{"compound": "diamond cubic Si", "space_group": "Fd-3m", "system": "Mo on Si's site, charge -1, spin 1/2, about D2d symmetry, nucleus: Si with 4 Si at 2.35 to 2.36 Å, 3.87 Å from the atom with the most spin, mean of 4 alike", "method": "HSE06", "remark": "the isotropic part lacks core polarization", "eigenvalue of A(²⁹Si) closest to zero [MHz]": -32.1, "middle principal silicon-29 HFC value by magnitude [MHz]": -32.1, "largest-magnitude principal component of A(²⁹Si) [MHz]": -38.0}
{"compound": "pristine (100) surface of TiN", "system": "bis(ethylcyclopentadienyl)ruthenium adsorbed on a full inhibitor layer of hexafluoroacetylacetone (enol) (bound by Hhfac → C5HO2F6* + ½ H2; 2.8 per nm²), less one molecule per cell,, slab cell with a surface area of 1.78 nm²", "method": "transition-state theory on r2SCAN+rVV10", "remark": "not checked against measurements; its electronic state is in doubt; with estimated vibrations", "molecular desorption activation energy from the local Arrhenius slope at 250 °C [eV]": 0.57, "log10 of the prefactor of molecular desorption in s⁻¹ at 250 °C": 18.2, "150 °C rate constant for desorption as the intact molecule, as log10(k/s⁻¹)": 11.5, "250 °C rate constant for desorption as the intact molecule, as log10(k/s⁻¹)": 12.8}
{"compound": "α-cristobalite SiO₂(101) slab with single (Q3) silanols at a coverage of 4.9 nm⁻²", "system": "surface O atom (bonded to H and Si, and to Al of the adsorbate; level with the adsorbate-free surface's top heavy atom) beside the adsorbed product of the step O-AlCl2* + NH3 → O-AlCl(NH2)* + HCl (earlier: AlCl3 monomer binds at O-H and loses Cl as HCl), surface concentration Γ = 0.61 nm⁻²", "method": "r2SCAN ΔSCF on r2SCAN+rVV10 geometries", "remark": "its lab check passed, but had no case like this; the product may have lower forms", "O 1s XPS binding energy referred to the vacuum level of the surface before adsorption and calibrated to a single measured peak [eV]": 540.45, "O 1s BE shift from the substrate signal [eV]": 2.47, "O 1s XPS shift due to initial-state effects, measured from the substrate's own peak [eV]": 2.09, "final-state contribution to the O 1s core-level shift relative to the substrate peak [eV]": 0.38}
{"compound": "2H-molybdenum ditelluride", "system": "Bᵢ", "method": "HSE06", "remark": "a lower state may be missing; a charge may not be stable; this method missed its lab check", "(+/0) donor level above the valence band [eV]": 0.55, "(+/0) donor level below the conduction band [eV]": 0.66, "(0/-) acceptor level above the valence band [eV]": 0.74, "(0/-) acceptor level below the conduction band [eV]": 0.47}
{"compound": "amorphous In-Ga-Zn oxide (In:Ga:Zn = 1:4:1)", "system": "Zn atom (bonded to 4 O; to 5 O without the defect; 3.23 Å from the defect) at an O vacancy holding one H (charge -1; as H on metal; the missing O was bonded to 3 Ga; nearest metals Ga at 1.8 Å, Ga at 2.0 Å, Ga at 2.3 Å, In at 2.8 Å and Ga at 2.9 Å)", "method": "r2SCAN", "remark": "not checked against measurements; a learned potential made the glass; metals trap two of the electrons, and in HSE06 such forms are almost never as stable as charge +1; includes a lasting rearrangement of the glass; without the cell's charged background, about 0.2 eV higher per unit of positive charge; with the core hole its sign may differ", "initial-state Zn 1s binding energy relative to the average for zinc in the defect-free film [eV]": 0.37, "Zn 1s binding energy shift in the initial-state approximation, relative to the same atom without the defect [eV]": 0.29}
{"compound": "aluminum nitride", "system": "S_{N}, 1×10²⁰ cm⁻³ of defects in the +1 charge state, neglecting phonon-carrier scattering", "method": "r2SCAN + T-matrix and Boltzmann transport", "remark": "this method missed its lab check on dopants that give free carriers", "mean phonon-defect scattering rate at 2 THz (mass perturbation only) [ns⁻¹]": 0.052, "mean phonon-defect scattering rate at 3 THz (mass perturbation only) [ns⁻¹]": 0.28, "mean phonon-defect scattering rate at 4 THz (mass perturbation only) [ns⁻¹]": 1.0, "mean phonon-defect scattering rate at 6 THz (mass perturbation only) [ns⁻¹]": 8.2, "mean phonon-defect scattering rate at 8 THz (mass perturbation only) [ns⁻¹]": 23, "mean phonon-defect scattering rate at 12 THz (mass perturbation only) [ns⁻¹]": 14}
{"compound": "wurtzite-type AlN with zinc substituted on 16.7% and titanium on 16.7% of the cation sites", "system": "(0001) layer biaxially strained by -2%, one Al₃₂Zn₈Ti₈N₄₈ quasirandom cell, no configurational averaging", "method": "r2SCAN+rVV10", "average Born dynamical charge of N transverse to the c axis [e]": -2.67, "average Born effective charge of N along the c axis [e]": -2.81}
{"compound": "gaseous MoCp(OH)2", "system": "name: (cyclopentadienyl)dihydroxomolybdenum", "method": "ωB97X-D3(BJ)", "remark": "a ground state's spin is unsure", "zero-point vibrational energy [eV]": 3.004}
{"compound": "melt-quenched amorphous InGaZnO₄ (quench rate 3 K/ps)", "system": "Zn atom (bonded to 5 O; to 4 O without the defect; 2.82 Å from the defect) at interstitial H (charge +1; as a hydroxyl; nearest metals Ga at 2.5 Å, Zn at 2.7 Å, Zn at 2.7 Å, In at 2.8 Å and Zn at 2.8 Å)", "method": "HSE06 on r2SCAN geometries", "remark": "such values missed their lab check; a learned potential made the glass", "zinc-67 quadrupolar coupling C_Q [MHz]": 33.0}
{"compound": "process IrH(PF₃)₄(gas) + 1/4 HCHO(gas) → Ir(solid) + 4 PF₃(gas) + 1/4 CH₄(gas) + 1/4 H₂O(gas)", "method": "ωB97M(2) with measured sublimation enthalpies", "remark": "the same calculation in ωB97M-V missed its lab check", "enthalpy change of the reaction at 298 K [eV]": 2.53}
{"compound": "gaseous Ni(OH)(Me-amd)", "system": "name: (N,N'-dimethylacetamidinato)(hydroxo)nickel", "method": "ωB97M-V//ωB97X-D3(BJ)", "remark": "not checked against measurements", "vertical ionisation energy (VIE) [eV]": 7.76}
{"compound": "gaseous NiBr", "system": "name: nickel monobromide", "method": "ωB97M-V//ωB97X-D3(BJ)", "remark": "not checked against measurements; the double hybrid and the other functionals disagree; a ground state's spin is unsure; not a one-electron transition, so may not be a spectrum's first strong band", "anion VDE [eV]": 1.57}
{"compound": "the aqueous cleavage of the Ge-H bond of GeH2(SiH3)-H (a cluster model of SiGe) by water", "system": "3 further explicit waters, in pure water, direct path with no adduct", "method": "ωB97M-V/C-PCM//B3LYP-D4", "remark": "this method missed its lab check; the change with temperature is unreliable; ωB97M-V's barriers for Ge and SiGe are far above those from measured etch rates", "log10 k (Eyring, per bond, k in s⁻¹, 80 °C, pure water)": -18.1, "log10 k (Eyring, per bond, k in s⁻¹, 160 °C, pure water)": -13.9}
{"compound": "β-Si3N4(0001) with 6.0 NH2 and 6.0 NH per nm²", "system": "etch step (*N)2(*NH)Si(NH2) + COF2(g) → (*N)2(*NH)SiF + NH2(COF)(g) (COF2 replacing NH2), 1.50 nm² cell", "method": "ωB97M-V//r2SCAN+rVV10", "remark": "r2SCAN+rVV10 missed its lab check on barriers; a barrierless path may exist", "activation barrier relative to the adsorbed state [eV]": 0.71, "E_TS relative to the separated reactants [eV]": 0.18, "reverse barrier from the adsorbed products [eV]": 2.48, "highest overall barrier between any state and a later state, with the desorption step counted [eV]": 0.71}
{"compound": "isolated neutral Na–I atom pair", "system": "lowest electronic state obtained, classical binary collision, repulsive part of the potential only, energy in the centre-of-mass frame", "method": "scalar-relativistic MP2", "remark": "not checked against measurements", "momentum-transfer cross section at 100 eV [Å²]": 3.72, "momentum-transfer cross section at 300 eV [Å²]": 2.23, "momentum-transfer cross section at 1000 eV [Å²]": 1.11}
{"compound": "amorphous 1:1:2 indium-gallium-zinc oxide", "system": "O atom (bonded to 2 In and 2 Zn; 3.01 Å from the defect) at an O vacancy (charge +2; the missing O was bonded to 2 In and 2 Zn; nearest metals Zn at 1.7 Å, In at 2.6 Å, Ga at 3.0 Å, Zn at 3.1 Å and Zn at 3.2 Å)", "method": "r2SCAN", "remark": "such values missed their lab check; a learned potential made the glass; includes a lasting rearrangement of the glass", "NQCC C_Q for ¹⁷O [MHz]": -1.79, "asymmetry parameter η of the electric field gradient tensor": 0.81}
{"compound": "hydroxylated α-Al₂O₃(0001) (15.3 bridging OH/nm²)", "system": "surface O atom (bonded to 2 Al, and to In of the adsorbate; accepting an H bond from O; level with the adsorbate-free surface's top heavy atom) beside the adsorbed product of the step O-H* + InMe3 → O-InMe2* + CH4, surface concentration Γ = 0.73 nm⁻²", "method": "HSE06 ΔSCF on r2SCAN+rVV10 geometries", "remark": "its lab check passed, but had no case like this; the product may have lower forms", "O 1s XPS binding energy referred to the vacuum level of the surface before adsorption and calibrated to a single measured peak [eV]": 533.53, "O 1s BE shift from the substrate signal [eV]": -0.62}
{"compound": "nickel monosilicide", "space_group": "Pnma, No. 62", "system": "Oᵢ", "method": "r2SCAN", "relaxation volume V_rel calculated with a supercell of 192 lattice sites [Å3]": 11.9, "d_min(defect–Si) [Å]": 1.64, "Q_Bader(O), defect atom [e]": -1.47}
{"compound": "Al on Ti's site in a stack of amorphous Ta₂O₅ between TiN(001) electrodes with 5.2 more O per nm²", "system": "topmost electrode plane facing the oxide at interface 1, 5 N + 1 O ligands, N_s = 8.6×10¹³ cm⁻²", "method": "HSE06", "remark": "one site in one model; a hybrid's energy for a metal is a doubtful reference; not checked against measurements", "defect formation energy, Fermi level at that of the electrode, fcc Al and hcp Ti references [eV]": 1.72}
{"compound": "tungsten disilicide", "space_group": "I4/mmm, No. 139", "system": "Au dissolved, element-rich limits at μ_i = μ_i(pure element) or where a vacancy formation energy reaches zero, other compounds neglected", "method": "PBEsol on r2SCAN geometries", "remark": "the same calculation in r2SCAN missed its lab check; may not be converged with the cell's size; this route is in doubt", "activation energy for W-vacancy-mediated diffusion at equilibrium under W-rich conditions, referenced to the most stable site [eV]": 11.34, "activation energy for Si-vacancy-mediated diffusion at equilibrium under W-rich conditions, referenced to the most stable site [eV]": 2.46, "activation energy for W-vacancy-mediated diffusion at equilibrium under Si-rich conditions, referenced to the most stable site [eV]": 8.16, "activation energy for Si-vacancy-mediated diffusion at equilibrium under Si-rich conditions, referenced to the most stable site [eV]": 3.30}
{"compound": "clean molybdenum (110) surface", "system": "reaction MoO2Cl2 → MoO2Cl* + Cl* at a full inhibitor layer of butanal (bound by butanal → C4H7O* + ½ H2; 5.9 per nm²), slab cell with a surface area of 1.54 nm²", "method": "rev-vdW-DF2//r2SCAN+rVV10", "remark": "not checked against measurements; from a constrained structure, not a true saddle; the adsorbed precursor is ionized, so this holds only at about one per cell; the inhibitors move aside, over an unknown barrier", "activation energy from the adsorbed state [eV]": 1.87}
{"compound": "tetragonal PbTiO3", "space_group": "P4mm", "system": "Ge on Ti's site", "method": "r2SCAN", "remark": "this charge state isn't settled", "Bader charge on Ge for defect charge state q = +2 [e]": 2.49, "Bader charge on Ge for defect charge state q = -2 [e]": 1.44}
{"compound": "gas-phase dissociative electron attachment e⁻ + NMe3 → NMe2 + CH3⁻", "system": "parent molecule: trimethylamine", "method": "B2GP-PLYP-D3(BJ)//ωB97X-D3(BJ)", "remark": "not checked against measurements", "E_th (thermochemical, 0 K) [eV]": 3.25}
{"compound": "amorphous HfO₂ with 6.7 OH groups/nm²", "system": "Cl atom (bonded to Hf, and to Hf of the surface) of intact adsorbed HfCl4, surface concentration Γ = 0.84 nm⁻²", "method": "r2SCAN ΔSCF on r2SCAN+rVV10 geometries", "remark": "its lab check passed, but had no case like this; one small patch, and a learned potential made the glass", "Cl 2p3/2 XPS binding energy referred to the vacuum level of the surface before adsorption and calibrated to a single measured peak [eV]": 203.19}
{"compound": "polar orthorhombic (Pca21) HfO₂ with Ba on 3.12% of the cation sites and compensating vacancies on 1.56% of the O sites", "system": "(001) thin film under -1% epitaxial strain, equal biaxial, one Hf₃₁BaO₆₃ SQS supercell, single-domain, Cartesian 1 along the longest lattice vector of the polar cell, 3 along +P with fluorite as the zero of polarization", "method": "r2SCAN+rVV10", "remark": "not checked against measurements", "piezoelectric coefficient e33 [C/m²]": -1.15, "piezoelectric coefficient e31 [C/m²]": -1.19, "piezoelectric coefficient e32 [C/m²]": -1.58, "piezoelectric coefficient e15 [C/m²]": -0.14, "piezoelectric coefficient e24 [C/m²]": 0.62}
{"compound": "breakup of free Se(CF₃)Cl⁺ into the CF₃⁺ fragment ion and its neutral partner SeCl", "method": "ωB97M-V//ωB97X-D3(BJ)", "remark": "not checked against measurements", "reaction energy for dissociation at 0 K [eV]": 1.82}
{"compound": "gas-phase reaction SiMe2Cl2 + HF → SiMeFCl2 + CH4", "method": "transition-state theory on PBE0-D3(BJ)", "remark": "not checked against measurements; the barrier from the reactants' complex may be much higher", "log10 of the pseudo-first-order rate constant in s⁻¹ at 100 Pa of co-reactant and 200 °C": -13.7, "log10 of the pseudo-first-order rate constant in s⁻¹ at 100 Pa of co-reactant and 300 °C": -10.8, "log10 of the pseudo-first-order rate constant in s⁻¹ at 100 Pa of co-reactant and 400 °C": -8.8}
{"compound": "orthorhombic antipolar Hf₀.₅Zr₀.₅O₂ (space group No. 61, Pbca) containing strontium on 9.38% of its cation sites and charge-balancing oxygen vacancies on 4.69% of its O sites", "system": "no applied stress, one SQS realization with cell contents Zr₁₅Hf₁₄Sr₃O₆₁", "method": "LDA", "remark": "not checked against measurements", "shortest lattice parameter of the pseudocubic cell [Å]": 5.001, "intermediate pseudocubic lattice parameter [Å]": 5.103, "pseudocubic long-axis length [Å]": 5.228}
{"compound": "SiHCl₃ on the Si-terminated (10-12) surface of NbSi₂", "method": "rev-vdW-DF2", "remark": "some starts fell apart, so it may be short-lived", "largest Cl-Si bond length inside the adsorbate [Å]": 2.05, "d(Si–H) in the adsorbate [Å]": 1.48}
{"compound": "short-circuited Mo(111)/Hf₀.₅Zr₀.₅O₂(001)/Mo(111) capacitor with a polar Pca2_1 film", "system": "single-domain cation-ordered film of 8 cation layers, sharp interfaces, bcc Mo electrodes strained to the film lattice, P relative to cubic fluorite", "method": "LDA on r2SCAN+rVV10 geometries", "remark": "the same calculation in HSE06 missed its lab check; the electrode is strained by up to 6.3%; an electrode reconstructed", "electron injection barrier at the electrode from which the polarization points away [eV]": 1.13, "electron injection barrier at the electrode to which the polarization points [eV]": 1.84, "hole SBH at the interface on the tail side of the polarization vector [eV]": 2.87, "p-type Schottky barrier with polarisation pointing towards the interface [eV]": 2.16}
{"compound": "Si₃₀C₁₀O₅₅H₃₀ model of organosilicate glass (SiCOH) with a methyl-to-silicon ratio of 1:3", "system": "reaction Si-O + H2O → Si-OH + H-O of one molecule with one Si-O bond, lowest located in a site search for this bond type", "method": "PBE0-D3(BJ) on r2SCAN+rVV10 geometries", "remark": "barely checked against measurements; the glass is a bond-switching model; probably about 0.2 eV too low, to judge by coupled cluster on molecules", "TS energy (relative to the isolated molecule and bare glass) [eV]": 0.59}
{"compound": "platinum", "space_group": "Fm-3m, No. 225", "system": "atomic S adsorbate on the (111)-oriented surface, unreconstructed vicinal (557), A-type steps, 13.6 Å terraces, one S per 8.3 Å of step, S in an hcp site at the step, bound to 2 edge and 1 terrace Pt atoms", "method": "r2SCAN+rVV10 on rescaled PBEsol geometries", "remark": "not checked against measurements", "energy relative to the most stable terrace site [eV]": -0.12}